DFT results

With HSE06, we obtain for the complex formed by a substitutional zirconium impurity at the yttrium site and a substitutional calcium impurity at the yttrium site in cubic yttrium oxide (charge -1, spin 1/2, on the Y site with 6 O at a mean 2.28 Å and the Y site with 6 O at a mean 2.28 Å, about C1 symmetry, nucleus: Y with 6 O at 2.27 to 2.33 Å, 3.82 Å from the atom with the most spin) (remark: hardly checked against measurements for such a metal; the orbital term is left out, and may be large; the isotropic part lacks core polarization) a smallest-magnitude principal component of A(⁸⁹Y) of -16.9 MHz, a ⁸⁹Y HFC principal value (middle in magnitude) of -17.1 MHz and a largest-magnitude principal component of A(⁸⁹Y) of -20.5 MHz.